Simulation summary

SCAN run on ordered Zr0.25Ti0.75CoSi (space group I4mm) (remark: doubtful: it includes the strain energy of another functional's geometry) finished: mixing energy relative to ZrCoSi and TiCoSi in the P4/nmm structure = 17.86 meV/atom